DFT results

Crystal & Case & Theory & Remark & Result \\
\hline
dimethylamine, (CH3)2NH, on the bare Cu (110) face & molecular adsorbate, areal density 0.93 nm⁻² & rev-vdW-DF2 & the same calculation in r2SCAN+rVV10 missed its lab check & energy of adsorption, negative when adsorption is favorable -1.10 eV \\
SiHF$_{3}$ bound to the Si-terminated (210) face of HfSi (unit cell with b < c < a) & - & RPBE//rev-vdW-DF2 & the same calculation in rev-vdW-DF2 missed its lab check; some starts fell apart, so it may be short-lived & E$_{ad}$ (negative = bound) -0.32 eV; formation energy referenced to gas-phase HF, SiH$_{4}$ and H$_{2}$ -3.84 eV \\
HfI$_{4}$/m-ZrO$_{2}$($\bar{1}$11) (clean surface) & molecular adsorbate, areal density 0.75 nm⁻² & rev-vdW-DF2//r²SCAN+rVV10 & not checked against measurements & energy of adsorption, negative when adsorption is favorable -3.26 eV \\
Rh(100) with adsorbed cyclo-C(CH$_{2}$CH$_{3}$)CH$_{2}$CH$_{2}$CH$_{2}$CH & - & rev-vdW-DF2 & this method missed its lab check & E$_{ad}$ (negative = bound) -1.63 eV; formation energy (reference species: CH$_{4}$(g), H$_{2}$(g)) 4.25 eV \\
AlH3(N(CH3)3) adsorbed on Al-terminated RuAl(100) precovered with 2.5 Me-amd per nm² & 1.61 nm² cell, Me-amd: N,N'-dimethylacetamidinate & RPBE//rev-vdW-DF2 & the same calculation in rev-vdW-DF2 missed its lab check on clean surfaces & E$_{ad}$ (negative = bound) 0.08 eV \\
H$_{2}$O$_{2}$/GaAs(110), clean surface & molecular adsorbate, areal density 0.74 nm⁻² & rev-vdW-DF2//r²SCAN+rVV10 & the same calculation in r2SCAN+rVV10 missed its lab check; at best metastable, as a reacted form is lower in r2SCAN+rVV10 & energy of adsorption, negative when adsorption is favorable -0.76 eV \\
acetylacetone (enol) adsorbed on α-cristobalite SiO2(101) with 4.9 Cl per nm² & molecular adsorbate, areal density 0.61 nm⁻² & rev-vdW-DF2//r²SCAN+rVV10 & not checked against measurements & energy of adsorption, negative when adsorption is favorable -0.39 eV \\
Si3H8 adsorbed on Si-terminated TaSi2(10-12) precovered with 7.9 CH3 per nm² & 1.53 nm² cell & rev-vdW-DF2 & this method missed its lab check on clean surfaces; the surface itself rearranges; the layer rearranges into a lower form than its reference; an adsorbed state may be short-lived; it may split as it lands; the layer has a lower arrangement that the search missed & E$_{ad}$ (negative = bound) -0.40 eV \\
H2O2 adsorbed on Ir(111) precovered with 1.9 (Cp) per nm² & 1.61 nm² cell & RPBE//rev-vdW-DF2 & the same calculation in rev-vdW-DF2 missed its lab check on clean surfaces; the layer has a lower arrangement that the search missed & E$_{ad}$ (negative = bound) 0.10 eV \\
RuCp2 adsorbed on TiN(111), with a full layer of F in the places of the next N & molecular adsorbate, areal density 1.08 nm⁻² & rev-vdW-DF2 & not checked against measurements; an idealized termination & energy of adsorption, negative when adsorption is favorable -0.37 eV \\
CH3CH(CH3)OH adsorbed on Mo(110) precovered with 2.3 (EtCp) per nm² & 1.75 nm² cell & optB88-vdW//rev-vdW-DF2 & the same calculation in rev-vdW-DF2 missed its lab check on clean surfaces & E$_{ad}$ (negative = bound) -0.77 eV \\
MeSH adsorbed on bare monoclinic HfO2(-111) & molecular adsorbate, areal density 0.76 nm⁻² & r²SCAN+rVV10 & not checked against measurements; at best metastable, as a reacted form is lower in r2SCAN+rVV10 & energy of adsorption, negative when adsorption is favorable -1.12 eV \\
Co/Si-terminated CoSi(100) precovered with 1.9 (EtCp) per nm², with SiHCl$_{3}$ adsorbed & simulation cell of 1.56 nm² in the surface plane & RPBE//rev-vdW-DF2 & the same calculation in rev-vdW-DF2 missed its lab check on clean surfaces; it may split as it lands & E$_{ad}$ (negative = bound) 0.39 eV \\
MoCl$_{5}$* on Mo$_{3}$Si(110) (Si-terminated) with 7.4 Cl per nm² pre-adsorbed & simulation cell of 1.35 nm² in the surface plane & optB88-vdW//rev-vdW-DF2 & the same calculation in rev-vdW-DF2 missed its lab check on clean surfaces; the layer rearranges into a higher form than its reference, and a lower one may exist & E$_{ad}$ (negative = bound) -1.00 eV \\
RuCl4 adsorbed on Ru(0001) precovered with 7.9 NH per nm² & 1.02 nm² cell & RPBE//rev-vdW-DF2 & the same calculation in rev-vdW-DF2 missed its lab check on clean surfaces & E$_{ad}$ (negative = bound) -2.05 eV \\
CO adsorbed on AlN(10$\bar{1}$0) with one NH$_{2}$ on each top Al and one H on each top N & molecular adsorbate, areal density 1.08 nm⁻² & RPBE-D3//r²SCAN+rVV10 & not checked against measurements & energy of adsorption, negative when adsorption is favorable -0.18 eV \\
atomic Cl adsorbed on Si-terminated NbSi2(10-12) precovered with 16.3 F per nm² & 1.53 nm² cell & optB88-vdW//rev-vdW-DF2 & the same calculation in rev-vdW-DF2 missed its lab check on clean surfaces; the surface itself rearranges; the layer has a lower arrangement that the search missed; may include a further rebuilding of the surface & E$_{ad}$ (negative = bound) -2.85 eV \\
SiMe2(NMe2)2 adsorbed on fluorinated anatase TiO2(101), with 5.2 terminal F and 5.2 bridging F per nm² & molecular adsorbate, areal density 0.86 nm⁻² & HSE06-D3//r²SCAN+rVV10 & not checked against measurements; the program warned about an electronic state; the gap nearly closes, so it's sensitive to the cell and method & energy of adsorption, negative when adsorption is favorable -0.71 eV \\
Ta(NtBu)(NEt2)3 adsorbed on Si(111), with one CH3 on each top Si atom & molecular adsorbate, areal density 0.65 nm⁻² & HSE06-D3//r²SCAN+rVV10 & not checked against measurements & energy of adsorption, negative when adsorption is favorable -0.84 eV \\
BCl$_{3}$ on the GaN(10$\bar{1}$0) surface, terminated by F on the outermost Ga and H on the outermost N, one per atom & molecular adsorbate, areal density 1.01 nm⁻² & r²SCAN+rVV10 & not checked against measurements; at best metastable, as a reacted form is lower in r2SCAN+rVV10 & energy of adsorption, negative when adsorption is favorable -0.53 eV \\
Al(dmap)(CH3)2 adsorbed on Al-terminated NiAl(100) & dmap: 1-dimethylamino-2-propoxide & r²SCAN+rVV10//rev-vdW-DF2 & the same calculation in rev-vdW-DF2 missed its lab check; some starts fell apart, so it may be short-lived & E$_{ad}$ (negative = bound) -2.45 eV; formation energy referenced to solid Al and gas-phase CH$_{4}$, H$_{2}$O, NH$_{3}$ and H$_{2}$ 2.33 eV \\
AlCl3 adsorbed on Al-terminated γ-TiAl(110) precovered with 3.7 CH3CH(CH3)O per nm² & simulation cell of 1.37 nm² in the surface plane & rev-vdW-DF2 & this method missed its lab check on clean surfaces; the layer rearranges into a higher form than its reference, and a lower one may exist; an adsorbed state may be short-lived; the search may have missed a lower arrangement of the layer & E$_{ad}$ (negative = bound) -1.66 eV; E$_{ads}$ − E$_{ads}$(clean surface), positive if weaker 0.34 eV \\
CH$_{3}$CN* on CoSi$_{2}$(111) (Si-terminated) with 2.7 Co per nm² pre-adsorbed & simulation cell of 1.12 nm² in the surface plane & r²SCAN+rVV10//rev-vdW-DF2 & the same calculation in rev-vdW-DF2 missed its lab check on clean surfaces; may include the slab's own magnetism & E$_{ad}$ (negative = bound) -1.33 eV; E$_{ads}$ − E$_{ads}$(clean surface), positive if weaker 0.18 eV \\
Al(CH3)2Cl adsorbed on Al-terminated θ-CuAl2(001) precovered with 1.1 iPr-amd per nm² & 1.83 nm² cell, iPr-amd: N,N'-diisopropylacetamidinate & r²SCAN+rVV10//rev-vdW-DF2 & the same calculation in rev-vdW-DF2 missed its lab check on clean surfaces & E$_{ad}$ (negative = bound) -1.48 eV \\